DFT results

compound & symmetry & theory & result & expt. \\
\hline
AgScF₅ & Immm, orthorhombic & hybrid DFT (HSE06) & sizes of the largest moments within atomic spheres (Ag) 0.64 μB & - \\
LiCr₂PaO₈ & I4̄m2, tetragonal & DFT (r2SCAN) & mean Bader charge (Li) 0.94 e; mean Bader charge (Cr) 2.10 e; mean Bader charge (Pa) 3.03 e; mean Bader charge (O) -1.02 e & - \\
K₂NaPaSe₄ & P2/m, monoclinic & r2SCAN+rVV10 & band centre from the valence band top (filled shells, Se 4p) -1.41 eV & - \\
Na2CdSi2S6 & Cc & DFT (r2SCAN) & electron effective mass 0.59 electron masses & - \\
Pt₂ZrGa & Cmcm, orthorhombic & DFT (r2SCAN) & plasma frequency 3.73 eV; rms Fermi velocity 5.90 ×10⁵ m/s; resistivity times mean free path 22.5 ×10⁻¹⁶ Ω m²; lowest plasma frequency 2.02 eV; highest plasma frequency 5.35 eV; resistivity times mean free path along best axis 12.0 ×10⁻¹⁶ Ω m² & - \\
ErPt₂Sn & P6₃/mmc, hexagonal & DFT (r2SCAN) & states at the Fermi level per eV per atom of its element (Er 5d) 0.47; states at the Fermi level per eV per atom of its element (Pt 5d) 0.19; states at the Fermi level per eV per atom of its element (Sn 5s) 0.033; states at the Fermi level per eV per atom of its element (Sn 5p) 0.51 & - \\
Pd₃Pt₃Zn & P6₃/m, hexagonal & DFT (r2SCAN) & states at the Fermi level 1.28 per eV per atom & - \\
Rb₂FeTe₃O₁₂ & R3̄m, rhombohedral & DFT (r2SCAN) & sizes of spin moments (with spin-orbit coupling, Fe) 3.10 μB & - \\
UPt₂Si₂ & C2/m, monoclinic & DFT (r2SCAN) & states at Fermi level with spin-orbit coupling 0.61 per eV per atom & - \\
Ba₅LaIn₆ & Immm, orthorhombic & DFT (r2SCAN) & resistivity times mean free path along worst axis 47.8 ×10⁻¹⁶ Ω m² & - \\
Rb₂CePaSe₄ & P2/m, monoclinic & r2SCAN+rVV10 & states at Fermi level with spin-orbit coupling 0.51 per eV per atom & - \\
NaAu(IO₃)₄ & P2₁/c, monoclinic & DFT (r2SCAN) & mean Bader basin volume (Na) 8.5 Å³; mean Bader basin volume (Au) 18.1 Å³; mean Bader basin volume (I) 16.6 Å³; mean Bader basin volume (O) 15.1 Å³ & - \\
CaMgSn₅ & Cmmm, orthorhombic & DFT (r2SCAN) & computed band gap 0.00 eV & - \\
KNa3TcO5 & C2/m & hybrid DFT (HSE06) & computed band gap 1.82 eV & - \\
La₂Y₄Sn₃O₂ & I4/mmm, tetragonal & DFT (r2SCAN) & net spin moment (with spin-orbit coupling) 1.06 μB per formula unit & - \\
hexagonal chlorapatite Ca₅(PO₄)₃Cl & - & DFT (r2SCAN) & formation energy -3.15 eV per atom & Ca10(PO4)6Cl2 (apatite): formation enthalpy -13322 kJ/mol \\